Simulation summary

Within PBEsol, LiSr3CeMgCd4As7 in R3m is found to have a magnetic moment per atom of 0.00 Bohr magnetons per atom.

Al1 Be1 Li1 O3 in No. 160 was studied in r2SCAN, where its magnetic moment per atom equals 0.00 Bohr magnetons per atom.

Cl5 Na2 Tl1 in No. 63 was studied in HSEsol, where its magnetic moment per atom equals 0.00 Bohr magnetons per atom.

Sb1 Sn1 in No. 194 was studied in r2SCAN, where its magnetic moment per atom equals 0.00 Bohr magnetons per atom.

Within r2SCAN, Hf1 Mg1 O8 Sb2 in No. 71 is found to have a magnetic moment per atom of 0.00 Bohr magnetons per atom.

Within r2SCAN, O6 Sb2 W1 in No. 2 is found to have a magnetic moment per atom of 0.00 Bohr magnetons per atom.

La2Ti4O11 in P21 was studied in r2SCAN, where its magnetic moment per atom equals 0.00 Bohr magnetons per atom.

HoRuB2 in Pnma was studied in r2SCAN (remark: 4f moments left out), where its magnetic moment per atom equals 0.00 Bohr magnetons per atom.